First-principles data

Calculations on an O atom (bonded to 1 In, 1 Ga and 1 Zn; 3.17 Å from the defect) at an O vacancy (charge 0; the missing O was bonded to 1 In, 1 Ga and 1 Zn; nearest metals Zn at 1.4 Å, Ga at 1.7 Å, In at 1.9 Å, Zn at 2.8 Å and Zn at 3.4 Å) in InGaZnO$_4$ (amorphous, low density, 5.53 g/cm³) with r2SCAN (remark: not checked against measurements; a learned potential made the glass; with the core hole its sign may differ) yield an initial-state ΔBE(O 1s) vs. the O mean in the defect-free film of -0.26 eV and an O 1s binding energy shift without final-state effects, relative to the same atom in the absence of the defect of 0.00 eV.